Calculated properties

rhombohedral GeSb2Te4 (R3m, No. 160), ultrathin sheet, thickness 1 layer by rev-vdW-DF2 -> heat of formation -0.06 eV per atom
Li2TaNbO6 (R3), neutral Li vacancy (site 2 of 2), 40-atom cell, from the pure elements by SevenNet-0 (machine-learned potential) -> defect formation energy 4.34 eV
monoclinic Co6Pd (100) surface (C2/m, No. 12), film 11.8 angstroms in thickness by PBEsol -> total magnetic moment per atom 1.55 Bohr magnetons per atom
CrB-type NbB (001) surface, film 4.7 angstroms in thickness by PBEsol -> avg. NN distance rNN 2.056 Å, film thickness t from the outermost nuclear positions 3.023 Å, minimum distance between any two atoms 1.780 Å
CdCl2-type MnCl2, ultrathin sheet, layer count 2 by rev-vdW-DF2 (remark: not the ground state) -> IP 6.41 eV
PtNiS2 (R3m) by LDA -> computed energy gap 0.00 eV
tetragonal YInN2 (P4/mmm, No. 123) by PBE (remark: doubtful: it includes the strain energy of another functional's geometry) -> heat of formation -0.70 eV per atom
monoclinic InAlPAs (010) surface (Pm, No. 6), film 10.2 angstroms in thickness by PBEsol -> IP 5.26 eV